DFT results

Formula; System; Functional; Remark; ¹⁷O QCC (C_Q) [MHz]
a-InGaZnO₄ (cooling rate 270 K/ps); O atom (bonded to 3 In and 1 Ga at 1.91 to 2.27 Å), quenched structure 6, no defects; HSE06 on r²SCAN geometries; "such values missed their lab check; a learned potential made the glass; the sign means little, as η is near 1"; -2.70